Calculated properties

- Li₅ZrSc₄ (P4/mmm): rev-vdW-DF2 electronic density of states near the Fermi level (within about 0.2 eV) 1.360 states/eV per atom
- PdAg2Zn2 (R-3m): HSE06 electronic density of states near the Fermi level (within about 0.2 eV) 0.180 states/eV per atom
- cobalt monoboride (CoB) (I4₁/amd), +1% biaxial strain parallel to (001): PBEsol (remark: doubtful: the average over energy may be far from the value at the Fermi level itself, and can even change the other way) electronic density of states near the Fermi level (within about 0.2 eV) 0.717 states/eV per atom
- ordered PbSi₀.₆Ge₀.₄ (Cm): r2SCAN electronic density of states near the Fermi level (within about 0.2 eV) 0.259 states/eV per atom
- RhTi₅ (C2/m), under +2.25% shear between [001] and [010]: r2SCAN electronic density of states near the Fermi level (within about 0.2 eV) 1.330 states/eV per atom, E_strain 1.684 meV per atom, shear stress 1.494 GPa
- alpha-tin (Fd3̄m): MS0 electronic density of states near the Fermi level (within about 0.2 eV) 0.057 states/eV per atom
- ε-tantalum nitride (P6̄2m), under +3.6% shear between [11̄00] and [112̄0]: r2SCAN electronic density of states near the Fermi level (within about 0.2 eV) 0.089 states/eV per atom, E_strain 7.841 meV per atom, shear stress 6.099 GPa
- Ga₂Ni₂Sr (Fddd): r2SCAN electronic density of states near the Fermi level (within about 0.2 eV) 0.547 states/eV per atom, energy relative to the I4/mmm phase -19.49 meV per atom
- Y3CoTe (P21/m), +1.5% shear strain between [010] and [100]: r2SCAN+rVV10 electronic density of states near the Fermi level (within about 0.2 eV) 0.636 states/eV per atom
- Al₃N₂As (I4̄m2), -1.5% biaxial strain parallel to (001): r2SCAN electronic density of states near the Fermi level (within about 0.2 eV) 0.075 states/eV per atom, E_strain 2.929 meV per atom, average in-plane stress (σxx + σyy)/2 (tensile > 0) -2.106 GPa
- InAl₂PtSr₃Si₂ (Amm2): PBEsol electronic density of states near the Fermi level (within about 0.2 eV) 0.415 states/eV per atom
- CuNiPdY₃Si₃ (P6̄): AM05 electronic density of states near the Fermi level (within about 0.2 eV) 0.320 states/eV per atom
- ScRuBi₂O₆ (P4/mmm), in the Bi₂RuFeO₆ lattice: r2SCAN electronic density of states near the Fermi level (within about 0.2 eV) 0.480 states/eV per atom
- Co2NiGa (P4/mmm), on the lattice of Pt2NiGa: WC electronic density of states near the Fermi level (within about 0.2 eV) 1.663 states/eV per atom, average vF 1.390 10⁵ m/s, spin polarisation of the electronic states near the Fermi level -82.74 %, largest atomic spin magnetic moment 1.483 Bohr magnetons
- Fe3PtPd4 (Pmmm): SCAN electronic density of states near the Fermi level (within about 0.2 eV) 0.635 states/eV per atom, spin polarisation of the electronic states near the Fermi level -57.99 %, largest atomic spin magnetic moment 3.339 Bohr magnetons
- T′-lanthanum cuprate, under +1.2% shear between [100] and [001]: r2SCAN electronic density of states near the Fermi level (within about 0.2 eV) 0.107 states/eV per atom, E_strain 0.296 meV per atom, shear stress 0.562 GPa
- GeSeTe, 2D sheet, +0.5% equibiaxial in-plane strain: WC electronic density of states near the Fermi level (within about 0.2 eV) 0.503 states/eV per atom
- hafnium monosilicide (HfSi) (P6₃/mmc): WC electronic density of states near the Fermi level (within about 0.2 eV) 0.179 states/eV per atom, average vF 4.324 10⁵ m/s
- VCu8 (I4/mmm), on the lattice of VRh8: HISS electronic density of states near the Fermi level (within about 0.2 eV) 0.237 states/eV per atom, spin polarisation of the electronic states near the Fermi level -8.11 %, largest atomic spin magnetic moment 2.856 Bohr magnetons
- RuRbTe₂ (C2/c), at p = 1.5 GPa: LAK electronic density of states near the Fermi level (within about 0.2 eV) 0.600 states/eV per atom
- NiPdCo₆ (Pmm2): MGGAC electronic density of states near the Fermi level (within about 0.2 eV) 0.724 states/eV per atom, spin polarisation of the electronic states near the Fermi level -63.80 %, largest atomic spin magnetic moment 1.959 Bohr magnetons
- Sn₄Co₃ (R3̄m): PBEsol electronic density of states near the Fermi level (within about 0.2 eV) 0.491 states/eV per atom, spin polarisation of the electronic states near the Fermi level 5.86 %, GH 38.04 GPa, aggregate Young's modulus Y (VRH) 103.5 GPa, C11 169.2 GPa, C12 100.4 GPa
- GaPt₃Y₄ (Pmm2), -2% biaxial strain parallel to (001): HSE06 electronic density of states near the Fermi level (within about 0.2 eV) 0.638 states/eV per atom, E_strain 7.871 meV per atom, average in-plane stress (σxx + σyy)/2 (tensile > 0) -2.703 GPa
- Ga₂Zn₄La (Cmmm), at p = 5 GPa: r2SCAN electronic density of states near the Fermi level (within about 0.2 eV) 0.285 states/eV per atom, GH 50.40 GPa, aggregate Young's modulus Y (VRH) 130.1 GPa, ν_VRH 0.291, polycrystalline longitudinal sound velocity 4.763 km/s, aggregate shear-wave velocity VS 2.588 km/s